Computed values

| Crystal | Symmetry | Theory | Spectral width of the hyperbolic region [eV] | Chroma in the L*a*b* color space | Lightness in CIE L*a*b* colour space | a* (CIE 1976 L*a*b*) | CIE 1976 colour parameter b* | Minimum plasma energy over polarizations [eV] |
|---|---|---|---|---|---|---|---|---|
| La10Sn4O3 | I4/mmm, no. 139 | r²SCAN+rVV10 | 0.00 | 6 | 73.7 | 2 | 5 | 1.91 |
| ZrTi3N | Pm-3m, no. 221 | r²SCAN | 0.00 | 4 | 78 | 1 | -3 | 4.08 |
| NiCu7 | Fm-3m, no. 225 | r²SCAN | 0.00 | 7 | 86 | 0.00 | 7 | 6.33 |
| ScHfN | P-6m2 | r²SCAN | 0.00 | 8 | 74 | 0.00 | 8 | 2.13 |